First-principles data

According to PBE, rhombohedral CrN<sub>2</sub>Nb (R-3m, No. 166) (at 5 GPa) has a net moment of 0.45 μB per atom. According to PBE, Mn2FePt3 (Cmmm) has a net moment of 1.60 μB per atom. At the PBE level, BaNbMnAs2 (I-4m2) shows a net moment of 0.43 μB per atom. At the PBE+U level, F<sub>6</sub>FeNaRb<sub>2</sub> elpasolite shows a net moment of 0.50 μB per atom. According to LDA (VWN), orthorhombic Mn (Fmmm, No. 69) has a net moment of 0.00 μB per atom. At the PBE level, orthorhombic B<sub>6</sub>CoLu<sub>2</sub>Ni<sub>2</sub> (Cmmm, No. 65) shows a net moment of 0.00 μB per atom. At the PBEsol level, orthorhombic CPbSnTi (Pmm2, No. 25) (on the lattice of TiMoCSn) shows a net moment of 0.27 μB per atom. At the PBE level, La5Ni3In2 (I213) shows a net moment of 0.00 μB per atom.